formula, symmetry, system, theory, remark, result
La2PtPd intermetallic, No. 166, "(11-20)-oriented surface, 4.2 Å film", rMS-RPBEl, -, work function 2.96 eV
yttrium platinum aluminum germanide (Y2PtAl6Ge4), No. 166, "neutral platinum vacancy, 52-atom cell, from the pure elements", GGA-PBEsol, -, defect formation energy 4.48 eV
Pb5CdSe3Te3, No. 1, "neutral lead vacancy (next to 1 Se and 5 Te), 24-atom cell, from the pure elements", DFT-LDA, -, defect formation energy 1.88 eV
sodium yttrium thallium bromide (Na2YTlBr6), No. 146, "cobalt incorporated on the thallium sublattice, 1 in 4", HSE, doubtful: a label or description may not fit the structure that was computed, mean distance from the doped site to its 6 nearest neighbours 2.776 Å
scandium palladium aluminum silicide (Sc3PdAl3Si2), No. 189, -, r2SCAN+D3(BJ), -, volume 16.8 Å³ per atom
AuBO2, No. 15, -, N12, -, mean electron mass 0.82 electron masses
D024 TiPt3, -, "molybdenum incorporated on the titanium sublattice (site 1 of 2), 1 in 8", MS-PBEl, doubtful: it includes the strain energy of another functional's geometry, substitution energy 2.86 eV
Mg11MnB4N12, No. 38, far pair, MS-PBEl, doubtful: it includes the strain energy of another functional's geometry, interaction energy of the pair (negative for attraction) 0.041 eV
ordered Cd0.875Hg0.125Se, No. 156, "neutral selenium vacancy (site 6 of 8), 48-atom cell", HSE, -, theoretical widest gap near the Fermi level 1.244 eV; theoretical gap between filled and empty levels 1.244 eV
Ti2Ni2CuAl5 intermetallic, No. 127, "(100)-oriented surface, 8.7 Å film", GGA-PBEsol, -, work function 4.41 eV
barium lanthanum fluoride (BaLaF5), No. 15, "neutral copper interstitial, 28-atom cell", HSE, -, theoretical widest gap near the Fermi level 2.591 eV; theoretical gap between filled and empty levels 1.702 eV; net spin moment of the cell 1 μB; largest spin moment on one atom 0.123 μB
Nb5Si3, P63/mcm, "Mn substituting for Nb (8-fold site), 1 in 20", r²SCAN, -, substitution energy 0.65 eV
Fr2NiH2F2, No. 69, -, r²SCAN, -, volume 24.5 Å³ per atom
In3Al2As5, C2/m, "neutral In vacancy (site 2 of 2), 30-atom cell, from the pure elements", r²SCAN, -, defect formation energy 1.49 eV
Hf2AgZn2 intermetallic, No. 127, "(101)-oriented surface, 10.2 Å film", r2SCAN+rVV10, -, surface energy 2.21 J/m²
NbW2 intermetallic, No. 227, "sodium incorporated on the niobium sublattice, 1 in 8", WC, doubtful: it includes the strain energy of another functional's geometry, substitution energy 2.70 eV